Simulation summary

RPBE//r²SCAN+rVV10 run on clean (-111)-oriented slab of monoclinic ZrO2, reaction Zr* + HfCl4(g) → [1 Hf in Zr's place]* + ZrCl4(g) at a top Zr atom (originally bonded to 6 O), 1.33 nm² cell (remark: not checked against measurements) finished: reaction energy for the conversion step = -0.01 eV